Computed values

- Nb3W5 [Im-3m], -3.6% biaxial strain in the (001) plane: r2SCAN volume 15.9 Å^3/atom
- K$_{2}$TlPO$_{4}$ [Imm2], (001)-plane biaxial strain: -0.75%: PBEsol ΔE vs. the undeformed cell 0.656 meV per atom, average in-plane stress (σ$_{xx}$ + σ$_{yy}$)/2 (tensile > 0) -0.588 GPa
- FeSe$_{2}$I [C2/m]: PBEsol magnetic moment per atom 0.00 μB/atom
- Ta$_{6}$Pd$_{7}$ [R-3m]: r2SCAN average DOS within approximately ±0.4 eV of the Fermi level 0.922 states/eV per atom, arithmetic mean of the Voigt and Reuss shear moduli 76.06 GPa, modulus of elasticity (Hill average) 204.8 GPa, C11 364.9 GPa, C12 166.4 GPa, C13 139.8 GPa
- Co$_{3}$Ga [Pm-3m], (001)-plane biaxial strain: -2%: PBEsol+SOC average DOS within approximately ±0.2 eV of the Fermi level 1.568 states/eV per atom, largest on-site spin moment 1.389 μ_B, largest magnitude of the atomic orbital moment μ$_{L}$ 0.083 μ_B
- Ni$_{2}$CoAl$_{4}$ [R-3m]: EAM (force field) volume 16.7 Å^3/atom
- NiO [R-3m], +0.75% uniaxial strain along [1-100]: PBEsol+SOC largest on-site spin moment 1.262 μ_B, largest magnitude of the atomic orbital moment μ$_{L}$ 0.122 μ_B [experiment: unstrained NiO (rhombohedral, R-3m): ordered moment 2 μB (for Ni, neutron diffraction)]
- ordered Mg$_{0.5}$Cd$_{0.5}$Cl [R-3m]: HSE06 (remark: doubtful: it includes the strain energy of another functional's geometry) E$_{form}$ -1.35 eV/atom
- LiOsF6 [R-3]: r2SCAN largest on-site spin moment 2.286 μ_B
- CaCdCu$_{4}$O$_{6}$ [Pmm2], (001)-plane biaxial strain: +0.5%: vdW-DF3-opt1 average DOS within approximately ±0.4 eV of the Fermi level 0.290 states/eV per atom
- hexaindium heptasulfide [P2$_{1}$/m], (001)-plane biaxial strain: +1.5%: r2SCAN longest In–neighbour distance in the first coordination sphere 3.132 Å, lattice strain Δd/d$_{0}$ of the (001) planes -1.549 %
- RbPbIBr$_{2}$ [Cmc2$_{1}$]: HSE06 E$_{form}$ -1.35 eV/atom
- post-perovskite iron sesquioxide [Cmcm]: LDA magnetic moment per atom 1.43 μB/atom [experiment: Fe2O3 (γ): saturation moment per atom 0.46 μB (0 K)]
- Si$_{7}$C [Pm], (100)-plane biaxial strain: +3%: MACE-MPA-0 (machine-learned potential) volume 18.6 Å^3/atom
- dimanganese nitride [Pnnm], (001)-plane biaxial strain: +1%: PBEsol average DOS within approximately ±0.2 eV of the Fermi level 0.763 states/eV per atom, degree of spin polarisation around E$_{F}$ 4.42 %, largest on-site spin moment 1.694 μ_B, ΔE vs. the undeformed cell 1.971 meV per atom, average in-plane stress (σ$_{xx}$ + σ$_{yy}$)/2 (tensile > 0) 3.762 GPa [experiment: unstrained Mn2N (orthorhombic, Pbcn): ordered moment 1.6 μB (for Mn, 120 K)]
- K$_{3}$SiBr$_{7}$ [P4/mbm]: r2SCAN electron effective mass m* 0.94 m_0